First-principles data

| Compound | Case | Theory | Remark | Result |
|---|---|---|---|---|
| iron-doped HfO<sub>2</sub>, monoclinic P21/c polymorph, 6.25% cation-site substitution, 1.56% of O sites vacant as compensation | stress-free, one quasi-random Hf30Fe2O63 cell | r2SCAN+rVV10 | not checked against measurements | VRH bulk modulus 194 GPa; shear modulus (Voigt–Reuss–Hill average) 98 GPa |
| gaseous NbOBr | name: bromooxoniobium | binary-encounter-Bethe (BEB) theory on Hartree-Fock orbitals with an ωB97M-V threshold | not checked against measurements; Hartree-Fock's electronic state may differ from DFT's | maximum total ionisation cross section by electron impact 10.2 Å²; energy of the electron-impact ionisation cross-section maximum 69 eV |
| the gas-phase dissociative ionization e⁻ + GaF3(thf) → GaF3 + THF⁺ + 2 e⁻ | thf: tetrahydrofuran | ωB97M-V//ωB97X-D3(BJ) | not checked against measurements | 0 K thermochemical threshold energy 10.65 eV |
| N<sub>2</sub>/CoSi<sub>2</sub>(110) with mixed Co/Si termination | - | rev-vdW-DF2 | this method missed its lab check on binding energies | harmonic Gibbs free energy of adsorption at 10 Pa and 200 °C 0.45 eV; harmonic Gibbs free energy of adsorption at 10 Pa and 300 °C 0.68 eV; harmonic Gibbs free energy of adsorption at 10 Pa and 400 °C 0.90 eV |
| isolated neutral Ca–Tc diatomic system | lowest electronic state found, head-on collision, by centre-of-mass energy | scalar-relativistic MP2 | not checked against measurements | distance of closest approach at 30 eV 1.284 Å; distance of closest approach at 100 eV 1.026 Å; distance of closest approach at 300 eV 0.804 Å; distance of closest approach at 1000 eV 0.574 Å; distance of closest approach at 3000 eV 0.3931 Å |
| H/Si(110) surface, H-covered everywhere but the reaction site | reaction Ge2H5* → GeH* + GeH4(g) (elimination from an adsorbed fragment; the group's GeH3 leaves with one of its own H atoms) at two bonded surface atoms (Ge-Ge2H5 and Ge-H), 1.25 nm² cell | ωB97M-V//r2SCAN+rVV10 with a CCSD(T) cluster correction | not checked against measurements | ΔE to the non-interacting products (reaction energy) 1.71 eV |
| amorphous In-Zn-O with In:Zn = 2:1 | O atom (bonded to 2 In and 2 Zn; 3.07 Å from the defect) at an O vacancy (charge 0; the missing O was bonded to 2 In and 2 Zn; nearest metals In at 1.7 Å, Zn at 2.2 Å, In at 2.4 Å, Zn at 2.6 Å and Zn at 3.3 Å) | DFT (r2SCAN) | not checked against measurements; a learned potential made the glass; with the core hole its sign may differ | O 1s binding energy shift without final-state effects, relative to the O average in the defect-free film 0.29 eV; initial-state ΔBE(O 1s) vs. the same atom without the defect 0.16 eV |
| ZnO (wurtzite), Li content 16.7% and Y content 16.7% of cation sites | stress-free, one quasi-random Zn32Li8Y8O48 cell | DFT-PBEsol | not checked against measurements | ε<sub>⊥</sub>^S (static, E ⊥ c) 10.68; clamped static relative permittivity along the c axis 13.84 |